Computed values

KLi<sub>5</sub>O<sub>3</sub> in P2<sub>1</sub>/m by the learned potential PET-MAD, at its own relaxed structure and not DFT's => equilibrium volume predicted by a machine-learned interatomic potential 10.33 Å³ per atom, MLIP formation energy (MLIP-relaxed structures) -1.818 eV/atom, formation energy with respect to competing phases, with relaxations and energies from the same ML interatomic potential 43 meV/atom
Li<sub>4</sub>TiS<sub>4</sub> in I-42m by r²SCAN+rVV10 => ΔE<sub>f</sub> -1.5 eV/atom
LaGeBO<sub>5</sub> stillwellite in P3<sub>1</sub> by DFT-HSE06 => calculated band gap 6.1 eV
Pt3Cu in Cmmm, (201) surface by DFT-r2SCAN => E<sub>surf</sub> 1.7 J/m2
KAu<sub>3</sub>Sn<sub>3</sub> in Pmmn, (001) surface, alternative termination by DFT-r2SCAN => E<sub>surf</sub> 0.5 J/m2
Tl<sub>5</sub>Se<sub>2</sub>Br in I4/mcm by HSE06+D3 => calculated smallest valence-to-conduction band separation at the same k-point 0.35 eV, volumetric mass density 9.02 g/cm3, formation energy with respect to competing phases -13 meV/atom
Hf on nitride planes Al·Al·Al·Al·Al·Al·Al on GaN at −1% strain, In in channel plane 3 by PBE (remark: planes in order from the GaN) => sheet carrier density 23.4 10¹²/cm², average barrier height 1.60 eV, minimum intralayer buckling δ<sub>min</sub> of the nitride planes 0.59 angstrom, 2DEG depth 5.87 angstrom, intersubband energy separation ΔE 1.05 eV
anion-first AlInAs<sub>2</sub>/Al<sub>3</sub>GaAs<sub>2</sub>Sb<sub>2</sub> interface with Al<sub>3</sub>GaAs<sub>2</sub>Sb<sub>2</sub> under +0% strain by DFT-PBEsol => magnitude of the barrier strain 0.474 %